Calculations on PdCoO2 delafossite with CHGNet 0.3.0 (machine-learned potential) yield a lowest q = 0 optical phonon frequency ν_opt (minus sign if imaginary) of 87.50 cm⁻¹. With PBEsol, we obtain for the Hf-Pd-Ni compound HfPd2Ni (I4/mmm) (remark: doubtful: differences from other cells or methods may come from unequal k-meshes, smearings or other settings) a lowest q = 0 optical phonon frequency ν_opt (minus sign if imaginary) of 134.0 cm⁻¹. With HSE06, we obtain for InGaAsSb (P-4m2) a lowest q = 0 optical phonon frequency ν_opt (minus sign if imaginary) of 45.89 cm⁻¹. With PET-OMAD-S (machine-learned potential), we obtain for CsRb2As (Fm-3m) a lowest q = 0 optical phonon frequency ν_opt (minus sign if imaginary) of 51.73 cm⁻¹. With rVV10, we obtain for ZrVI6 (P-31m) (at 2 GPa) (remark: not the ground state) a lowest q = 0 optical phonon frequency ν_opt (minus sign if imaginary) of 59.31 cm⁻¹. With PBEsol, we obtain for epsilon-Ti2N (P42/mnm) a lowest q = 0 optical phonon frequency ν_opt (minus sign if imaginary) of 78.64 cm⁻¹. Calculations on Al3BNP3 (Cm) (4 GPa) with PBEsol yield a lowest q = 0 optical phonon frequency ν_opt (minus sign if imaginary) of 86.12 cm⁻¹. Calculations on ordered Si0.5Ge0.125Sn0.375 (Cmm2) with PET-MAD-S 1.6 (machine-learned potential) yield a lowest q = 0 optical phonon frequency ν_opt (minus sign if imaginary) of 63.20 cm⁻¹.